{"compound": "ordered WS1.5Te0.5", "space_group": "C2/m, monoclinic", "method": "PET-OMAD-S+D3(BJ) (machine-learned potential)", "formation energy per atom [eV atom⁻¹]": -0.76}
{"compound": "Al4Ga3LaO12", "space_group": "Cm, monoclinic", "method": "rMS-RPBEl", "remark": "doubtful: it includes the strain energy of another functional's geometry", "formation energy per atom [eV atom⁻¹]": -2.39}
{"compound": "ordered MoAs1.5P0.5", "space_group": "P1, triclinic", "method": "DFT-r2SCAN", "formation energy per atom [eV atom⁻¹]": -0.31}
{"compound": "LiAg3ZrSe4", "space_group": "P-43m", "method": "SevenNet-0 (machine-learned potential)", "formation energy per atom [eV atom⁻¹]": -0.67}
{"compound": "LuScS2Br2", "space_group": "Pmm2", "system": "sheet, 1 layer", "method": "HSE06+D3(BJ)", "remark": "doubtful: it includes the strain energy of another functional's geometry", "formation energy per atom [eV atom⁻¹]": -2.23}
{"compound": "Bi2InY", "space_group": "P4/mmm, tetragonal", "method": "PET-OMat-S (machine-learned potential)", "formation energy per atom [eV atom⁻¹]": -0.38}
{"compound": "Ti2NbSi2", "space_group": "P4/mbm", "method": "DFT-PBEsol", "formation energy per atom [eV atom⁻¹]": -0.83}
{"compound": "AuNaI3", "space_group": "C2/m, monoclinic", "method": "TPSS", "remark": "doubtful: it includes the strain energy of another functional's geometry", "formation energy per atom [eV atom⁻¹]": -0.58}